DFT results

crystal, functional, distance to the nearest Pt atom (at its lowest site) [Å], height above the clean surface's outermost atom (at its lowest site) [Å], Bader charge (at its lowest site) [e], magnitude of its Hirshfeld spin moment (at its lowest site) [μB]
a single S adatom on Pt(100), r²SCAN+rVV10, 2.35, 1.32, -0.14, 0.00